First-principles data

When one NO molecule in H-free amorphous silicon oxycarbide with 9 at.% C (Si42C10O64 model) (at one cell's bottleneck, in a ring of 8 Si, 1 C and 7 O atoms, centred 2.29 Å from the nearest atom of the undisturbed glass, closest contact O to O 2.50 Å) is calculated with r2SCAN+rVV10 (remark: the glass is a bond-switching model; the search can miss sites where the gas takes an electron or reacts; the barrier is only a lower bound for its path), the site-to-site jump distance across the barrier is 2.9 Å, the maximum net host-atom displacement Δr_max for the jump is 0.2 Å, the ΔE‡ for that one hop from the shallower to the deeper site (coarser settings) is 0.02 eV and the ΔE‡ for that one hop from the deeper to the shallower site (coarser settings) is 0.73 eV. When the band of the bend of OH bonded to Si (mixed with the Si-O stretch of OH bonded to Si; 3 modes per cell) at the reacting site before the step O-H* + HfCl4 → O-HfCl3* + HCl on Si(100)-(2×1) with 0.5 ML OH and 0.5 ML H (one of each on every dimer, OH all on one side of the row) (slab model with a cell area of 1.2 nm²) is calculated with DFT (PBEsol) (remark: not checked against measurements; rough, from few k-points), the IR intensity per cell summed over both in-plane directions is 330 km/mol. We ran r2SCAN-D4//ωB97X-D3(BJ) on gaseous BH(tBu)2 (name: bis(tert-butyl)borane) (remark: this method's mean absolute error is over its lab check's limit) and found that its vertical IP is 8.95 eV. When a surface O atom (bonded to Si, and to Si of the adsorbate; 0.3 Å below the adsorbate-free surface's top heavy atom) beside the adsorbed product of the step O-Si(OEt)3* + O3 → O-Si(OEt)2(OCHMe-OOOH)* (earlier: Si(OEt)4 binds at O-H and loses OEt as EtOH) on low-cristobalite SiO2 (101) facet terminated by single silanols at 4.9/nm² (adsorbate coverage of 0.61 per nm²) is calculated with r2SCAN ΔSCF on r2SCAN+rVV10 geometries (remark: its lab check passed, but had no case like this; the product may have lower forms), the O 1s BE (vs. E_vac of the adsorbate-free surface, one-point calibration to experiment) is 538.23 eV, the O 1s binding energy shift relative to the substrate peak is 0.25 eV, the O 1s CLS in the initial-state approximation, relative to the substrate peak is 0.31 eV and the final-state relaxation term in BE(O 1s) − BE(substrate O 1s) is -0.06 eV. We ran PBEsol on HSE06 geometries on Se on O's site in monoclinic ZrO2 (space group P21/c) (charge -1, spin 1/2, on the O site with 3 Zr at a mean 2.09 Å, about C1 symmetry, nucleus: Zr with 7 O at 2.06 to 2.31 Å, 5.59 Å from the atom with the most spin) (remark: hardly checked against measurements for such a metal; the orbital term is left out, and may be large; the isotropic part lacks core polarization) and found that its b(⁹¹Zr) (axial hf coupling, A∥ = a + 2b) is 0.42 MHz. When an O atom (bonded to 2 In and 1 Ga; 3.34 Å from the defect) at an O vacancy holding one H (charge +1; as H on metal; the missing O was bonded to 3 In and 1 Ga; nearest metals In at 2.1 Å, In at 2.1 Å, Ga at 2.4 Å, In at 2.6 Å and In at 3.6 Å) in a-InGaO (In:Ga = 3:1) is calculated with r2SCAN meta-GGA (remark: such values missed their lab check; a learned potential made the glass), the ¹⁷O C_Q is 4.73 MHz and the EFG tensor asymmetry is 0.53. When the Zn–vacancy complex (Zn(Ga)–V(N)) in wurtzite GaN (space group P63mc, No. 186) (charge +1, spin 1/2, about Cs symmetry, nucleus: Zn with 3 N at 1.95 to 1.96 Å, part of the defect, 3.5 Å from the atom with the most spin) is calculated with HSE06 hybrid DFT (remark: this charge is never the stable one; the isotropic part lacks core polarization), the ⁶⁷Zn HFC tensor eigenvalue of least magnitude is 2.89 MHz, the intermediate-magnitude principal value of the ⁶⁷Zn hyperfine tensor is -6.89 MHz and the largest-magnitude principal value of the ⁶⁷Zn hyperfine tensor is -7.18 MHz. We ran r2SCAN meta-GGA on Y in the Σ5 (001) twist grain boundary of BCC Mo (solute concentration at the boundary of 1 atom/0.99 nm²) (remark: not checked against measurements) and found that its solute energy at the fracture surface, left in place after cleavage, relative to substitutional solution in bulk Mo (negative = segregates) is -3.23 eV. We ran r2SCAN molecular dynamics on the P primary knock-on atom (PKA) in cubic gallium phosphide (GaP) (space group F-43m, No. 216) (individual trajectory, 144-atom cell, T = 0 K, struck atom bound to 4 Ga atoms and given 13.1 eV of kinetic energy, directed about 3° from [100] and 52° from the direction of a bonding partner, Ga atom 4.2 Å forward along the recoil axis at a lateral offset of 1.8 Å) and found that its displacement of the primary knock-on atom from its lattice site at 40.29 fs is 2.54 Å, its displacement of the primary knock-on atom from its lattice site at 57.7 fs is 3.06 Å, its displacement of the primary knock-on atom from its lattice site at 89.01 fs is 3.48 Å, its displacement of the primary knock-on atom from its lattice site at 130.75 fs is 3.87 Å, its displacement of the primary knock-on atom from its lattice site at 193.36 fs is 4.51 Å and its displacement of the primary knock-on atom from its lattice site at 292.49 fs is 4.61 Å. When a suspended 1.28 nm diameter [110]-oriented nanowire of tetragonal intermetallic Al3Hf (space group I4/mmm, No. 139) (D0_22, 42-atom repeat unit (Al31Hf11)) is calculated with RPBE on rescaled r2SCAN geometries, the N(EF) is 0.659 states/(eV atom). When gaseous PI2 (name: phosphorus diiodide) is calculated with binary-encounter-Bethe (BEB) theory on G0W0 levels//ωB97X-D3(BJ) (remark: not checked against measurements), the total ionization cross section at an incident electron energy of 10 eV is 0.320 Å², the total ionization cross section at an incident electron energy of 12 eV is 1.91 Å², the total ionization cross section at an incident electron energy of 15 eV is 4.95 Å², the total ionization cross section at an incident electron energy of 20 eV is 8.79 Å², the total ionization cross section at an incident electron energy of 30 eV is 13.1 Å² and the total ionization cross section at an incident electron energy of 50 eV is 15.2 Å². When a Se atom occupying a Sb lattice site in zinc-blende InSb is calculated with HSE06 + a hydrogenic model with r2SCAN's band mass (remark: an unsure finite-size correction; spin-orbit coupling matters here, and is left out; this method missed its lab check), the (+1/0) defect level above the top of the valence band is 0.36 eV and the (+1/0) defect level below the bottom of the conduction band is 0.00 eV. We ran r2SCAN meta-GGA on an O atom (bonded to 3 Zn; 3.91 Å from the defect) at an O vacancy holding one H (charge -1; as H on metal; the missing O was bonded to 1 Ga and 2 Zn; nearest metals Ga at 1.5 Å, Zn at 1.5 Å, Zn at 1.9 Å, Zn at 3.1 Å and Zn at 3.2 Å) in amorphous Ga-Zn oxide (Ga:Zn = 1:5) (remark: such values missed their lab check; a learned potential made the glass; it may ionize in a larger cell; metals trap two of the electrons, and in HSE06 such forms are almost never as stable as charge +1) and found that its ¹⁷O C_Q is 4.77 MHz and its EFG tensor asymmetry is 0.39. When the reaction Sn(NH2)* + 3 F* → Sn vacancy + SnF3(NH2)(g) at a top Sn atom (originally bonded to 5 O and 1 F) on fluorinated rutile SnO2(110) surface with F coverage of 9.3 nm⁻² (in-plane supercell area: 1.29 nm2) is calculated with RPBE//r2SCAN+rVV10 (remark: not checked against measurements; a state may be metastable; sensitive to the slab's thickness), the desorption energy of the etching product is 2.56 eV. We ran r2SCAN ΔSCF on an O atom (of a hydroxyl; neighbours Ga at 1.96 Å (which has 5 O), Ga at 1.98 Å (3 O), In at 2.42 Å (5 O); H at 1.019 Å; 1.02 Å from the defect) at interstitial H (charge -1; as a hydroxyl; nearest metals Ga at 2.3 Å, In at 2.5 Å, Ga at 2.5 Å, In at 2.6 Å and In at 2.9 Å) in amorphous In-Ga-Zn oxide (In:Ga:Zn = 3:2:1) (remark: a learned potential made the glass; metals trap two of the electrons, and in HSE06 such forms are almost never as stable as charge +1; includes a lasting rearrangement of the glass; without the cell's charged background, about 0.2 eV higher per unit of positive charge) and found that its oxygen 1s core-level binding energy minus its mean value in the film without defects is 1.31 eV. We ran HSE06 hybrid DFT on the Ag–N complex (Ag(Zn)–N(O)) in B4 ZnO (charge +2, spin 1, about Cs symmetry, nucleus: Zn with 4 O at 1.92 to 2.11 Å, 2.89 Å from the atom with the most spin, mean of 2 alike) (remark: the isotropic part lacks core polarization) and found that its isotropic part of the zinc-67 hyperfine coupling is 4.51 MHz and its b(⁶⁷Zn) (hyperfine convention A∥ = a + 2b) is 1.06 MHz.